Computed values

Within r²SCAN+rVV10, the Imm2 Cu$_2$SnTe$_3$(010)/Pa$\bar{3}$ platinum diarsenide (110) interface (remark: this method failed a lab check: work of separation) is found to have a work of separation per unit area of 1.17 J/m². the niobium carbide/cadmium selenide (000$\bar{1}$) interface was studied in r²SCAN with HSE06 band edges (remark: this method failed a lab check: a barrier's change between two contacts on one III–V crystal; this method failed a lab check: a barrier's change between two nitrides or other such compounds on Si or Ge), where its n-type SBH equals 0.25 eV and its p-type SBH equals 1.17 eV. Within r²SCAN+rVV10, the P6$_3$/mmc molybdenum ditelluride (0001)/P$\bar{3}$m1 lanthanum oxyselenide (0001) interface is found to have a work of separation per unit area of 0.37 J/m², a minimum interfacial distance of 3.27 Å and a potential step due to the interface dipole of 0.13 eV. Within r²SCAN+rVV10, F-43m ZnSe(110) on F-43m AlAs(110) is found to have a valence-band edge of ZnSe above that of AlAs of -0.46 eV. In experiments on the interface of AlAs with ZnSe, the valence band offset is 0.2 eV (in size, (001) face, Se-rich interface). Within r²SCAN+rVV10 with HSE06 band edges, P21/m MoTe2(001) on F-43m AlP(110) (remark: this method failed a lab check: a barrier's change between two metals on one substrate) is found to have an n-type SBH of 0.63 eV and a p-type SBH of 1.63 eV. the R$\bar{3}$m bismuth(01$\bar{1}$2)/F$\bar{4}$3m boron arsenide (110) interface was studied in r²SCAN+rVV10, where its minimum interfacial distance equals 2.43 Å and its potential step due to the interface dipole equals -1.25 eV. Within r²SCAN+rVV10, the Fm$\bar{3}$m vanadium nitride (100)/P6$_3$/mmc tungsten diselenide (0001) interface (remark: this method failed a lab check: work of separation) is found to have a work of separation per unit area of 0.59 J/m². Within r²SCAN+rVV10 with HSE06 band edges, Pna2$_1$ zinc silicon nitride (010) grown on Fd$\bar{3}$m calcium pyrotantalate (100) is found to have a valence-band edge of ZnSiN$_2$ above that of Ca$_2$Ta$_2$O$_7$ of -0.62 eV and a conduction-band edge of ZnSiN$_2$ above that of Ca$_2$Ta$_2$O$_7$ of 0.55 eV. Within r²SCAN+rVV10, monolayer tin disulfide stacked on monolayer ZrSSe is found to have an E$_{bind}$ of 13.05 meV Å⁻², an interfacial distance of 3.404 Å and an interface dipole barrier of -0.055 eV. I$\bar{4}$2d zinc germanium phosphide (100) grown on P$\bar{4}$m2 Ga$_2$AsP(001) [zincblende (100)], fit 4 was studied in r²SCAN+rVV10 with dielectric-dependent hybrid r²SCAN band edges (remark: not checked against measurements), where its valence-band edge of ZnGeP$_2$ above that of Ga$_2$AsP equals -0.13 eV and its conduction-band edge of ZnGeP$_2$ above that of Ga$_2$AsP equals -0.10 eV. Within r²SCAN+rVV10 with HSE06 band edges, the CuZn(110)–ML zirconium trisulfide interface (remark: this method failed a lab check: a barrier's change between two contacts, against spectra) is found to have an n-type SBH of 0.036 eV and a p-type SBH of 1.988 eV. TiAl on InP(001) was studied in r²SCAN with HSE06 band edges (remark: this method failed a lab check: a barrier's change between two contacts on one III–V crystal; this method failed a lab check: a barrier's change between two nitrides or other such compounds on Si or Ge), where its n-type SBH equals 0.15 eV and its p-type SBH equals 1.19 eV.